Computed values

Task: estimate the r2SCAN+rVV10 result for F-substituted hydroxylated MgO(111) (13.1 bridging OH/nm² before substitution, 1.1 OH/nm² replaced) (0.92 nm² slab cell).
Answer: highest occupied state of the slab's upper half relative to the vacuum level -4.11 eV and LUMO energy of the top half of the slab with respect to the vacuum level -0.55 eV

Task: estimate the r2SCAN+rVV10 result for TiO2-terminated tetragonal SrTiO3(001), initially clean, with 7.4 HCl nm⁻² adsorbed (1.21 nm² slab cell) (remark: a rebuilt layer, which a real surface needn't reach).
Answer: highest occupied state of the slab's upper half relative to the vacuum level -7.19 eV and LUMO energy of the top half of the slab with respect to the vacuum level -4.88 eV

Task: estimate the r2SCAN+rVV10 result for OH-capped Si(111) with 5.2 OH per nm² swapped for Cl (one OH on every top Si before exchange) (1.15 nm² slab cell) (remark: this method missed its lab check on level shifts).
Answer: highest occupied state of the slab's upper half relative to the vacuum level -5.52 eV and LUMO energy of the top half of the slab with respect to the vacuum level -4.36 eV

Task: estimate the HSE06//r2SCAN+rVV10 result for initially bare 4H-SiC(11-20) after adsorption of 7.5 HBr per nm² (1.07 nm² slab cell) (remark: r2SCAN+rVV10 missed its lab check on level shifts).
Answer: highest occupied state of the slab's upper half relative to the vacuum level -6.92 eV and LUMO energy of the top half of the slab with respect to the vacuum level -3.19 eV

Task: estimate the r2SCAN+rVV10 result for the AlN (0001) face bearing H2O on one in four first-layer Al atoms and OH on all the others, once it has adsorbed 4.0 HF/nm² (1.00 nm² slab cell) (remark: a rebuilt layer, which a real surface needn't reach; the polar slab has an unscreened field; the starting surface has a lower form).
Answer: highest occupied state of the slab's upper half relative to the vacuum level -6.76 eV and LUMO energy of the top half of the slab with respect to the vacuum level -2.28 eV

Task: estimate the r2SCAN+rVV10 result for S-substituted monoclinic WO3(001) (0.9 O/nm² replaced, initially bare surface) (1.08 nm² slab cell).
Answer: highest occupied state of the slab's upper half relative to the vacuum level -7.93 eV and LUMO energy of the top half of the slab with respect to the vacuum level -6.60 eV

Task: estimate the r2SCAN+rVV10 result for GaN(10-10) carrying 8.1 × 10¹⁴ HF cm⁻² on a termination of one OH per top Ga and one H per top N (0.99 nm² slab cell) (remark: a rebuilt layer, which a real surface needn't reach).
Answer: highest occupied state of the slab's upper half relative to the vacuum level -5.33 eV and LUMO energy of the top half of the slab with respect to the vacuum level -2.46 eV

Task: estimate the HSE06//r2SCAN+rVV10 result for GaAs(110) + 11.8 Cl/nm² (adsorbed on the bare surface) (1.35 nm² slab cell) (remark: a rebuilt layer, which a real surface needn't reach; r2SCAN+rVV10 missed its lab check on level shifts).
Answer: highest occupied state of the slab's upper half relative to the vacuum level -7.23 eV and LUMO energy of the top half of the slab with respect to the vacuum level -5.12 eV